Simulation summary

1. triclinic O48 Sb1 Sr8 Ta15(1 1 -1) slab (No. 1): r²SCAN surface energy σ 1.1 J/m²